DFT results

r2SCAN + spin-orbit coupling run on AlCuSe4Sn [#82] (remark: The undoped crystal's own electrons and holes change the coefficient by 10 μV/K or more up to 10¹⁸ per cm³ at 900 K, and the second set's often at heavier doping and lower temperature too. Those values hang on the gap, and on giving electrons and holes the same relaxation time. r2SCAN usually makes a gap too narrow. HSE06 gives these bands a gap of 1.52 eV) finished: undoped a-axis Seebeck coefficient at 600 K = -556 μV K⁻¹, undoped a-axis Seebeck coefficient at 900 K = -390 μV K⁻¹, Seebeck tensor component Scc at 600 K without doping = -336 μV K⁻¹, Seebeck tensor component Scc at 900 K without doping = -135 μV K⁻¹
HSE06 hybrid DFT run on FeH4KO14P4 [#2] finished: high-frequency dielectric constant ε∞ = 2.56, index of refraction = 1.60, refractive index anisotropy (Δn) = 0.076, below-bandgap Fresnel reflectance = 0.053, electronic polarizability αe = 22.0 Å³ per formula unit
r2SCAN + spin-orbit coupling run on Ca3STe2 [#164] finished: 900 K thermoelectric power (TEP) without doping = -257 μV K⁻¹
r2SCAN meta-GGA run on Ag3N5O6 [#36] (remark: without LO-TO splitting) finished: highest phonon wavenumber at q = 0 (without LO–TO splitting) = 2139 cm-1